Calculated properties

## MoSiTc₂ (P4/mmm), spin-orbit: if heavy
anisotropic Eliashberg theory in r2SCAN results
superconducting temperature by anisotropic Eliashberg theory in r2SCAN, with any correction for spin-orbit coupling: 7.9 K

## InV2O6 (P-1)
Boltzmann equation in the hybrid HSE06 results
mean width of the phonons, as a share of their frequency, in HSE06 at 300 K: 3.3 %

## HgTe (P3̄m1)
r2SCAN+rVV10 results
magnetic moment: 0.00 μB per atom

## CsDyS₄Si(100) surface (P2₁2₁2₁)
r2SCAN+rVV10 results
surface energy: 0.26 J/m²

## S₃SeW₂ (P6̄m2)
r2SCAN+D4 results
volume: 18.8 Å³ per atom

## Be₂GeN₄Si (P2₁)
r2SCAN meta-GGA results
volume: 8.8 Å³ per atom

## O₁₃Ru₃Sr₇ (P4/mmm)
r2SCAN meta-GGA results
volume: 14.1 Å³ per atom

## CMgN₂ (I4̄2d)
HSE06 hybrid DFT results
calculated band gap: 5.18 eV

## N₆Ta₃Y (P2₁/m)
r2SCAN meta-GGA results
lattice thermal conductivity along a at 300 K by the Boltzmann equation in r2SCAN: 1.77 W/(m K)
lattice thermal conductivity along b at 300 K by the Boltzmann equation in r2SCAN: 4.87 W/(m K)
lattice thermal conductivity along c at 300 K by the Boltzmann equation in r2SCAN: 1.54 W/(m K)
free path beyond which half of the heat is carried at 300 K by the Boltzmann equation in r2SCAN: 3.1 nm
mean lattice thermal conductivity with one isotope of each element at 300 K by the Boltzmann equation in r2SCAN: 2.73 W/(m K)
share of the heat-carrying phonons' scattering that is by four-phonon collisions at 300 K by the Boltzmann equation in r2SCAN: 14.2 %

## As₂CdHgP₂(111) surface (P4₁)
r2SCAN meta-GGA results
remark: may be polar
surface energy: 0.52 J/m²

## BiTe2 (C2/m), temperature: 600, bands: hse06, carriers: electrons, doping: 19
strained cells' levels (r2SCAN, without spin-orbit coupling) results
electrons' deformation potential: 2.5 eV

## NbS₄ (P1̄), no spin
vdW-DF3-opt2 results
volume: 20.9 Å³ per atom

## Fe₆GeSb₄Ta₅ (R3m)
r2SCAN meta-GGA results
magnetic moment: 0.06 μB per atom

## Mo₂O₇Si₂ (C2/m)
r2SCAN+U results
magnetic moment: 0.00 μB per atom

## Be2Si5N8 (P21/m)
r2SCAN meta-GGA results
shear modulus: 154 GPa
Young's modulus: 373 GPa

## Mo₂O (I4₁/amd)
r2SCAN meta-GGA results
calculated band gap: 0.00 eV